{"formula": "TiSn3S4Te2Se2", "sg": "C2/m", "xc": "WC", "remark": "doubtful: it includes the strain energy of another functional's geometry", "energy of mixing ΔE_mix (reference states: TiSn3S4Te4 and TiSn3S4Se4, both in space group C2/m) [meV/atom]": -2.568}